DFT results

optB88-vdW//r²SCAN+rVV10 run on clean (110) facet of W, reaction MoO2Cl2 → MoCl* + O* + O* + Cl* (in which further bonds part too), 1.13 nm² cell (remark: r2SCAN+rVV10 missed its lab check on barriers; a higher saddle may lie on the way; a lower path may exist; other bonds change too; the adsorbed molecule has a nearly broken bond) finished: activation barrier (from the adsorbed state) = 0.26 eV
rev-vdW-DF2//r²SCAN+rVV10 run on amorphous Ta2O5 with 4.7 OH per 100 Å² of surface, reaction O-H* + Ru(dmpd)2 → O-Ru(dmpd)* + Hdmpd (Ru(dmpd)2 = bis(2,4-dimethylpentadienyl)ruthenium), 1.27 nm² cell (remark: r2SCAN+rVV10 missed its lab check on barriers; a higher saddle may lie on the way; one patch of a glass that a learned potential made; the slab has a lower form) finished: activation barrier (from the adsorbed state) = 0.47 eV, transition-state energy (relative to the separated reactants) = -0.64 eV
r²SCAN+rVV10 run on clean (0001) facet of Ru, reaction [C4H6O]H* + RuO4 → [C4H6O]ORuO2(OH)* at a full inhibitor layer of butanal (bound by butanal → C4H7O* + ½ H2; 3.8 per nm²), 1.57 nm² cell (remark: not checked against measurements; its electronic state is in doubt; the adsorbed precursor is ionized, so this holds only at about one per cell) finished: activation barrier (from the adsorbed state) = 0.48 eV
optB88-vdW//r²SCAN+rVV10 run on clean TiN (100) facet, reaction [C2H3O2]* + MoCl5 → Cl* + [C2H3O2]MoCl4* at a full inhibitor layer of acetic acid (bound by AcOH → C2H3O2* + ½ H2; 5.6 per nm²), 1.78 nm² cell (remark: not checked against measurements; from a constrained structure, not a true saddle; the adsorbed precursor is ionized, so this holds only at about one per cell) finished: activation barrier (from the adsorbed state) = 0.81 eV
r²SCAN+rVV10 run on amorphous SiO2 surface bearing 4.1 Si-CH3 groups per square nanometer, etch step (*O)3Si(CH3) + HF(g) + H2O(g) → (*O)2SiF(CH3) + *OH + H2O(g) (HF breaking the Si-O back bond, with H2O as the proton's relay), at the Si that starts bonded to O at 1.61, O at 1.64, O at 1.66 and C at 1.84 Å, whose 1.66 Å bond breaks, 1.45 nm² cell (remark: this method missed its lab check on barriers; may include the release of crowding strain; one patch of a glass that a learned potential made; one site of one small amorphous model) finished: activation barrier (from the adsorbed state) = 0.99 eV, transition-state energy (relative to the separated reactants) = -0.15 eV, reverse barrier (from the adsorbed products) = 2.19 eV
rev-vdW-DF2//r²SCAN+rVV10 run on otherwise H-passivated Si(110) surface, reaction Si4H10(g) → Si2H5* + Si2H5* (dissociative adsorption) at two bonded surface atoms (bare Si and bare Si), 1.25 nm² cell (remark: r2SCAN+rVV10 missed its lab check on barriers; a lower path may exist; crowded by its periodic images) finished: activation barrier (from the adsorbed state) = 0.55 eV, transition-state energy (relative to the separated reactants) = -0.17 eV, reverse barrier = 2.24 eV, overall barrier (largest rise from any state to a later one) = 0.55 eV
RPBE//r²SCAN+rVV10 run on unpassivated Rh(111) surface, reaction Cu(acac)2 → Cu(acac)* + acac* (dissociative adsorption), 0.99 nm² cell (remark: r2SCAN+rVV10 missed its lab check on barriers; a higher saddle may lie on the way; crowded by its periodic images; its electronic state is in doubt; r2SCAN+rVV10's magnetism here may be an artefact; the saddle covers only a later part of the step) finished: activation barrier (from the start of the path) = 0.18 eV, transition-state energy (relative to the separated reactants) = 1.32 eV, reverse barrier = 0.62 eV, overall barrier (largest rise from any state to a later one) = 1.32 eV
RPBE//r²SCAN+rVV10 run on clean Si(001)-(2×1) with one Sn substituted at the closest like top-layer site that is not bonded to the reaction site, reaction SiH2Cl2(g) → SiHCl2* + H* (dissociative adsorption) at the two atoms of one dimer (bare Si and bare Si), 2.36 nm² cell (remark: r2SCAN+rVV10 missed its lab check on barriers) finished: activation barrier (from the adsorbed state) = 0.23 eV, transition-state energy (relative to the separated reactants) = 0.40 eV, reverse barrier = 1.99 eV, overall barrier (largest rise from any state to a later one) = 0.40 eV